Computed values

| Formula | Space group | System | Theory | Result |
|---|---|---|---|---|
| 4H-carborundum | - | yttrium-for-silicon substitution (Y_Si), 4H polytype, charge 0, spin 1/2, on the quasi-cubic site of Si, about Cs symmetry, nucleus: Y with 5 C at 2.20 to 2.91 Å, part of the defect, 2.23 Å from the atom with the most spin | r2SCAN on HSE06 geometries | Voronoi spin population of the atom 0.086 electrons |
| diamond cubic Si | Fd-3m | In on Si's site next to a vacancy of Si, charge -2, spin 1/2, about C2h symmetry, nucleus: Si with 3 Si at 2.34 to 2.38 Å and 1 In at 2.81 Å, 3.76 Å from the atom with the most spin, mean of 2 alike | HSE06 | Voronoi spin population of the atom -0.011 electrons; spin-up minus spin-down s occupation in the atom's PAW sphere -0.004 electrons; local p-channel spin population (PAW-sphere projection) -0.003 electrons |